Q: What does r2SCAN meta-GGA give for GaIn4Mg (space group C2/m)?
A: The principal EFG component Vzz at the Mg site is -0.16 ×10²¹ V/m², the ηQ(Mg) is 0.16, the modulus of the magnesium nuclear quadrupole coupling e²Qq/h is 0.782 MHz, the maximum magnesium nuclear quadrupole resonance (NQR) frequency is 0.233 MHz, the principal EFG component Vzz at the Ga site is -2.82 ×10²¹ V/m² and the ηQ(Ga) is 0.06.

Q: What does r2SCAN meta-GGA give for Ti6Pd5Sn (space group Immm)?
A: The principal EFG component Vzz at the Sn site is -12.6 ×10²¹ V/m² and the ηQ(Sn) is 0.01.

Task: estimate the r2SCAN+rVV10 result for C9H19B10N (space group P-1).
Answer: principal EFG component Vzz at the N site -9.59 ×10²¹ V/m², ηQ(N) 0.26, modulus of the nitrogen nuclear quadrupole coupling e²Qq/h 4.74 MHz and maximum nitrogen nuclear quadrupole resonance (NQR) frequency 3.87 MHz

Q: What does r2SCAN+U give for Ru3Cu2O8 (space group C2/m)?
A: The principal EFG component Vzz at the Cu site is -14.6 ×10²¹ V/m², the ηQ(Cu) is 0.15, the modulus of the copper nuclear quadrupole coupling e²Qq/h is 77.9 MHz and the maximum copper nuclear quadrupole resonance (NQR) frequency is 39.1 MHz.

Q: What does r2SCAN meta-GGA give for ZnK2GeF6 (space group R-3)?
A: The principal EFG component Vzz at the F site is 7.74 ×10²¹ V/m² and the ηQ(F) is 0.02.

Task: estimate the r2SCAN meta-GGA result for Ce3NaS6 (space group Cmc21).
Answer: principal EFG component Vzz at the Na site 0.85 ×10²¹ V/m², ηQ(Na) 0.82, modulus of the sodium nuclear quadrupole coupling e²Qq/h 2.14 MHz and maximum sodium nuclear quadrupole resonance (NQR) frequency 1.19 MHz

Task: estimate the r2SCAN meta-GGA result for Sc4InBiO (space group Cmcm).
Answer: principal EFG component Vzz at the In site -2.57 ×10²¹ V/m², ηQ(In) 0.13, modulus of the indium nuclear quadrupole coupling e²Qq/h 47.9 MHz, maximum indium nuclear quadrupole resonance (NQR) frequency 7.97 MHz, principal EFG component Vzz at the Bi site -4.61 ×10²¹ V/m² and ηQ(Bi) 0.18

Task: estimate the r2SCAN+U result for Fe4OF7 (space group Cmc21).
Answer: principal EFG component Vzz at the O site -3.81 ×10²¹ V/m², ηQ(O) 0.46, modulus of the oxygen nuclear quadrupole coupling e²Qq/h 2.36 MHz and maximum oxygen nuclear quadrupole resonance (NQR) frequency 0.680 MHz

Task: estimate the r2SCAN+rVV10 result for C7H7AsO4 (space group P21/c).
Answer: principal EFG component Vzz at the As site -41.0 ×10²¹ V/m², ηQ(As) 0.72, modulus of the arsenic nuclear quadrupole coupling e²Qq/h 308 MHz and maximum arsenic nuclear quadrupole resonance (NQR) frequency 167 MHz

Task: estimate the r2SCAN meta-GGA result for SrIn4Ge2 (space group Cmmm).
Answer: principal EFG component Vzz at the Sr site 4.58 ×10²¹ V/m², ηQ(Sr) 0.06, modulus of the strontium nuclear quadrupole coupling e²Qq/h 33.8 MHz, maximum strontium nuclear quadrupole resonance (NQR) frequency 5.63 MHz, principal EFG component Vzz at the Ge site 3.84 ×10²¹ V/m² and ηQ(Ge) 0.11

Q: What does r2SCAN meta-GGA give for CaYIr2Ge4 (space group Immm)?
A: The principal EFG component Vzz at the Ca site is 1.07 ×10²¹ V/m², the ηQ(Ca) is 0.78, the modulus of the calcium nuclear quadrupole coupling e²Qq/h is 1.06 MHz, the maximum calcium nuclear quadrupole resonance (NQR) frequency is 0.212 MHz, the principal EFG component Vzz at the Y site is 7.72 ×10²¹ V/m² and the ηQ(Y) is 0.60.

Q: What does r2SCAN meta-GGA give for Zn2Rh4VGe (space group P4/mmm)?
A: The principal EFG component Vzz at the Ge site is -0.18 ×10²¹ V/m², the ηQ(Ge) is 0.00, the modulus of the germanium nuclear quadrupole coupling e²Qq/h is 0.872 MHz and the maximum germanium nuclear quadrupole resonance (NQR) frequency is 0.145 MHz.